Calculated properties

unsupported (011) nanosheet comprising 8 cationic layers of m-ZrO2 (P21/c), NH3 adsorbed on both faces, 1 per 38 Å² on each by r2SCAN+rVV10 (remark: not checked against measurements) => average Bader charge on the cations of cation plane 1, counting inwards from the surface (mean of the two sides) 2.64 e, average Bader charge on the cations of cation plane 2, counting inwards from the surface (mean of the two sides) 2.66 e, average Bader charge on the cations of cation plane 3, counting inwards from the surface (mean of the two sides) 2.68 e, average Bader charge on the cations of cation plane 4, counting inwards from the surface (mean of the two sides) 2.67 e
isolated slab with 5 metal-atom layers built from bulk P42/nmc Hf0.5Zr0.5O2 in the (101) orientation, (hkl) in the 3.6 × 3.6 × 5.2 Å cell setting, Hf/Zr ordered in alternate planes, 2×1 in-plane supercell, no adsorbates by r2SCAN+rVV10 (remark: not checked against measurements) => average Bader charge on the cations of cation plane 1, counting inwards from the surface (mean of the two sides) 2.67 e, average Bader charge on the cations of cation plane 2, counting inwards from the surface (mean of the two sides) 2.69 e, average Bader charge on the cations of cation plane 3, counting inwards from the surface (mean of the two sides) 2.69 e
freestanding HfO2 thin film with (111) orientation and 5 cation layers derived from the R3 bulk structure, indexed on a 5.1 × 5.1 × 5.1 Å cell, in-plane lattice relaxed, with areas as cut, bare, faces named by its polarization as cut by r2SCAN+rVV10 (remark: not checked against measurements; the film left that phase as it relaxed, and what it became depends on the search) => average net cation charge from Bader analysis in cation layer 1, counted from the face with positive bound charge 2.63 e, average net cation charge from Bader analysis in cation layer 2, counted from the face with positive bound charge 2.66 e, average net cation charge from Bader analysis in cation layer 3, counted from the face with positive bound charge 2.66 e, average net cation charge from Bader analysis in cation layer 4, counted from the face with positive bound charge 2.66 e, average net cation charge from Bader analysis in cation layer 5, counted from the face with positive bound charge 2.64 e